Computed values

Compound & Space group & System & Theory & Remark & Result \\
\hline
GaN & P6_3mc, No. 186 & 1/3[1-100](0001) slip, glide set, free-hole concentration of 2×10²⁰ cm⁻³ & LDA on r2SCAN geometries & not checked against measurements & unstable stacking energy, atoms relaxed only perpendicular to the fault plane 1905 mJ/m²; generalised stacking fault energy at complete slip, with relaxation restricted to the normal direction 39.8 mJ/m² \\
Ir & Fm-3m, No. 225 & 1/2[110](001) slip & PBEsol on r2SCAN geometries & not checked against measurements & unstable stacking energy, atoms relaxed only perpendicular to the fault plane 1249 mJ/m² \\
GeO2 & P4_2/mnm, No. 136 & slip on (001) with slip vector [100], interplanar spacing 1.44 Å at the slip plane & LDA on r2SCAN geometries & not checked against measurements; the crystal came apart on this path, so it's no barrier to slip & unstable stacking fault energy γ_usf with in-plane relaxation also allowed 5042 mJ/m² \\
Re & P6_3/mmc, No. 194 & 1/3[-12-10](10-10) slip, 2% biaxial tensile strain in the plane & LDA on r2SCAN geometries & not checked against measurements & unstable stacking energy, atoms relaxed only perpendicular to the fault plane 1230 mJ/m² \\
BAs & F-43m, No. 216 & 1/2[1-10](111) slip, shuffle-type slip, both in-plane axes shortened by 2% & HSE06 on r2SCAN geometries & not checked against measurements & unstable stacking fault energy γ_usf with in-plane relaxation also allowed 3170 mJ/m² \\
InN & P6_3mc, No. 186 & 1/3[-12-10](10-10) slip, interplanar spacing at the slip plane 2.04 Å, 2% biaxial compressive strain in the slip plane & HSE06 on r2SCAN geometries & not checked against measurements; the cell has little or no gap & unstable stacking energy, atoms relaxed only perpendicular to the fault plane 1437 mJ/m² \\
BN & F-43m, No. 216 & 1/2[1-10](111) slip, shuffle plane, p-type with a carrier density of 10×10²⁰ cm⁻³ & HSE06 on r2SCAN geometries & not checked against measurements & unstable stacking energy, atoms relaxed only perpendicular to the fault plane 7486 mJ/m² \\
Pt & Fm-3m, No. 225 & 1/2[1-10](111) slip & r2SCAN meta-GGA & not checked against measurements & unstable stacking energy, atoms relaxed only perpendicular to the fault plane 440 mJ/m²; normalised shear displacement at the peak of the γ-line, out-of-plane relaxation only 0.5; peak restoring shear stress from the GSFE curve, normal-only relaxation 5.88 GPa \\
BeO & P63mc & slip by 1/3[1-100] on (0001), in the glide set, under 3% compressive strain along the plane's normal, counting the work against that constant stress & HSE06 on r2SCAN geometries & not checked against measurements & unstable stacking energy, atoms relaxed only perpendicular to the fault plane 1913 mJ/m²; generalised stacking fault energy at complete slip, with relaxation restricted to the normal direction 114 mJ/m² \\
Hf & P63/mmc & slip by 1/3[2-1-10] on (0001) & r2SCAN meta-GGA & not checked against measurements & unstable stacking energy, atoms relaxed only perpendicular to the fault plane 637 mJ/m²; normalised shear displacement at the peak of the γ-line, out-of-plane relaxation only 0.5; peak restoring shear stress from the GSFE curve, normal-only relaxation 7.42 GPa \\
InAs & F-43m & slip by 1/2[1-10] on (111), in the glide set & HSE06 on r2SCAN geometries & not checked against measurements; the cell has little or no gap & unstable stacking fault energy γ_usf with in-plane relaxation also allowed 1054 mJ/m² \\
ZrB2 & P6/mmm, No. 191 & 1/3[11-20](0001) slip, interplanar spacing 1.78 Å at the slip plane & LDA on r2SCAN geometries & not checked against measurements & unstable stacking fault energy γ_usf with in-plane relaxation also allowed 3192 mJ/m² \\